First-principles data

compound & symmetry & theory & energy of mixing from HgZn3SeTe3 and HgMg3SeTe3 in the Amm2 structure [meV/atom] \\
\hline
ordered Hg0.25Mg0.5Zn0.25Se0.25Te0.75 & Amm2, orthorhombic & DFT (LDA) & 28.89 \\